Calculated properties

| Crystal | Space group | System | Functional | Remark | Formation energy from the elements [eV/atom] |
|---|---|---|---|---|---|
| Nb₃Ta₄ZrN₈ | P3m1 | - | MS2 | - | -1.19 |
| WRhPtNi | I-4m2 | - | HSE06 | doubtful: it includes the strain energy of another functional's geometry | -0.28 |
| Pt₂PdF₉ | P321 | - | PBEsol | - | -1.16 |
| Al₆CuNi₃ | P3m1 | - | r2SCAN | - | -0.56 |
| Cr₄GeC₂As | P6̄m2 | - | PET-OMat-S (machine-learned potential) | - | -0.11 |
| V₂ZrHf₂Se₁₀ | C2/m | free-standing 2D crystal, 1-layer | r2SCAN+D3(BJ) | - | -1.13 |
| Nb10PtAu | P-1 | - | r2SCAN+SOC | - | -0.18 |
| Fe4Ir4Mn4AlGa3 | P-43m | - | MACE-MPA-0 (machine-learned potential) | - | -0.24 |
| TiBr₂I | Ama2 | - | PET-OMat-S (machine-learned potential) | doubtful: it includes the strain energy of another functional's geometry | -1.25 |
| In₂CuLa | Cmcm | - | r2SCAN | - | -0.46 |
| InPt₂Y | P2₁/m | - | r2SCAN+SOC | doubtful: it includes the strain energy of another functional's geometry | -1.00 |
| ordered CdGeAs₀.₇₅P₁.₂₅ | Cm | - | PET-OMAD-S (machine-learned potential) | - | 0.04 |
| MgNbCo2 | P4/mmm | - | SevenNet-l3i5 (machine-learned potential) | - | -0.06 |
| Hg₂Ca₃P₄ | C2/m | - | vdW-DF3-opt1 | doubtful: it includes the strain energy of another functional's geometry | -0.75 |
| Rh₅Y₄Ca | P4/mmm | - | PET-OMat-S (machine-learned potential) | - | -0.75 |
| ordered Mg₀.₂₅Cd₀.₂₅Hg₀.₅Te₀.₃₇₅Se₀.₆₂₅ | I4mm | - | PBEsol | - | -0.35 |
| Ga₆CuPd₅ | Cmmm | - | PET-OMat-S (machine-learned potential) | - | -0.47 |
| Mg2Al3GaTe8 | C2 | - | HSE06 | - | -0.69 |
| ZnSrC₂O₆ | R3̄ | - | r2SCAN+D3(BJ)-ATM | - | -2.04 |
| IrNaRb₂Br₆ | P3̄m1 | - | r2SCAN+SOC | - | -1.44 |
| Au₄Pt₅ | I4/mmm | - | vdW-DF3-opt2 | doubtful: it includes the strain energy of another functional's geometry | 0.05 |
| 6H-FeBaO₃ | - | - | r2SCAN+rVV10 | doubtful: it includes the strain energy of another functional's geometry | -2.32 |
| ordered Sn₁.₅Si₂.₅GeC₃ | R3m | - | rVV10 | - | 0.39 |
| GeSSe | Pmm2 | - | LDA | doubtful: it relaxed to a cell whose proportions differ from the given one's by over 8% | -0.26 |